Calculated properties

r²SCANh predicts that AlBi₇Ge₆O₂₄ (R3) has a formation energy of -1.7 eV atom⁻¹. DFT-HSE06 gives P4O6 (P21/m) a calculated VBM–CBM gap of 4.8 eV. DFT-r2SCAN predicts that Ba8AgTa7O16N8 (P4mm) has a G of 86 GPa and a tensile modulus of 215 GPa. r²SCAN+rVV10 gives Mo₅Sb₄ (I4/m) a degree of elongation of the equilibrium particle shape of 1.67, a Wulff shape flatness of 1, an area fraction of the dominant facet family in the Wulff shape of 56 %, a weighted surface energy of the Wulff shape of 1.076 J m-2, a formation energy ΔEf for a 5 nm crystallite of 0.222 eV atom⁻¹ and a sphericity Ψ of the equilibrium particle shape of 0.89. r²SCAN+rVV10 gives BaLa2ZnS5 (I4/mcm) a volumetric mass density of 4.93 g/cm^3, an energy above the lowest-energy combination of other phases of -23 meV atom⁻¹ and a cohesion energy of 5.27 eV atom⁻¹. DFT-r2SCAN predicts that Cu₄Hf₃Ge₂ (P6̄2m) has a volumetric mass density of 11.21 g/cm^3, an energy above the lowest-energy combination of other phases of -26 meV atom⁻¹, a cohesion energy of 5.18 eV atom⁻¹ and an electronic DOS g(EF) of 0.32 per eV per atom. r²SCAN+rVV10 predicts that the SnPdSe(201) surface (P2₁3) has an E_surf of 1.1 J m-2. HSE06 with spin-orbit coupling where it matters, averaged at 300 K, over all directions predicts that layered hexagonal MoMgN₂ has an average effective mass of holes with the HSE06 hybrid functional of 0.43 m_e.